Simulation summary

diamond cubic Si [Fd-3m], C_Si-N_Si associate, charge 0, spin 1/2, about C3v symmetry, nucleus: C with 3 Si at 1.90 Å, part of the defect and with the most spin
functional: r2SCAN on HSE06 geometries
remark: sensitive to the k-mesh
net spin on the atom (in its Voronoi cell): 0.468 electrons